Pd3Cu (Pm-3m), Co substituting for Cu, 1 in 8 by r²SCAN (remark: doubtful) → density of electronic states g(E) within roughly 0.4 eV on either side of the Fermi level 0.962 states/eV per atom, spin polarization near the Fermi level -9.67 %, net spin magnetization integrated over the cell 2.839 μ_B
Zr3Mn2Au (P4/mmm), neutral Zr vacancy (14-fold site), 24-atom cell by PBEsol → density of electronic states g(E) within roughly 0.4 eV on either side of the Fermi level 1.023 states/eV per atom, spin polarization near the Fermi level -30.81 %, net spin magnetization integrated over the cell 5.116 μ_B, maximum local spin moment 0.899 μ_B
RhNi4CuAl6 (Amm2), neutral Ni vacancy (site 1 of 4), 24-atom cell by rVV10 → density of electronic states g(E) within roughly 0.4 eV on either side of the Fermi level 0.399 states/eV per atom
Ta$_{5}$Al$_{6}$ (Cmmm) by PBEsol → density of electronic states g(E) within roughly 0.4 eV on either side of the Fermi level 0.513 states/eV per atom
Ba$_{2}$MgBiO$_{6}$ (Fm$\bar{3}$m), neutral H at an interstitial site, 30 atoms per supercell by PBEsol → density of electronic states g(E) within roughly 0.4 eV on either side of the Fermi level 0.625 states/eV per atom
Zr3TaSe8, P substituting for Se (site 4 of 4) in a sheet, 6.25% P by PBEsol → density of electronic states g(E) within roughly 0.4 eV on either side of the Fermi level 0.272 states/eV per atom
MoRu6Al5 (Immm) by r2SCAN+SOC → density of electronic states g(E) within roughly 0.4 eV on either side of the Fermi level 0.494 states/eV per atom
Y2Pd3ZnSi4 (P-4m2), Co substituting for Pd (4-fold site), 1 in 12 by HISS → density of electronic states g(E) within roughly 0.4 eV on either side of the Fermi level 0.279 states/eV per atom
Ag2SnSbTe4 (P2/m), neutral Te-on-Sb antisite, 32-atom cell by r2SCAN+SOC → density of electronic states g(E) within roughly 0.4 eV on either side of the Fermi level 0.308 states/eV per atom
Sc$_{3}$Rh$_{2}$Al (P4/mmm), neutral Rh antisite on the Sc site (next to 4 Al, 4 Rh and 6 Sc), 24 atoms per supercell by r²SCAN → density of electronic states g(E) within roughly 0.4 eV on either side of the Fermi level 0.509 states/eV per atom
YPdAu$_{4}$ (R3m), Cd replacing Au (6-fold site), 25% Cd-doped by r2SCAN+rVV10 → density of electronic states g(E) within roughly 0.4 eV on either side of the Fermi level 0.402 states/eV per atom
Ti3Ga2O (P4132), Pb substituting for Ga, 1 in 8 by rev-vdW-DF2 → density of electronic states g(E) within roughly 0.4 eV on either side of the Fermi level 0.459 states/eV per atom